Computed values

## RuTi (Pm-3m, cubic), tantalum impurity atoms dissolved, rich limits set by the pure elements or spontaneous vacancies, ignoring other compounds
RPBE on r2SCAN geometries results
remark: the same calculation in r2SCAN missed its lab check
Ru-rich equilibrium activation enthalpy of diffusion via V_Ti, with its most stable site as the zero of energy: 4.93 eV
equilibrium activation energy for diffusion by the Ti vacancy mechanism, relative to its most stable site (Ti-rich limit): 6.59 eV

## Ti2N (P42/mnm), dissolved Rh, rich limits set by the pure elements or spontaneous vacancies, ignoring other compounds
PBEsol on r2SCAN geometries results
remark: the same calculation in r2SCAN missed its lab check
equilibrium activation energy for diffusion by the Ti vacancy mechanism, relative to its most stable site (Ti-rich limit): 5.85 eV
N-rich equilibrium activation enthalpy of diffusion via V_Ti, with its most stable site as the zero of energy: 3.64 eV